Computed values

| Formula | System | Method | Density of states within about 0.2 eV of the Fermi level [states/eV per atom] |
|---|---|---|---|
| fcc Ir | (110) slab, 8.1 Å slab | PBEsol | 1.159 |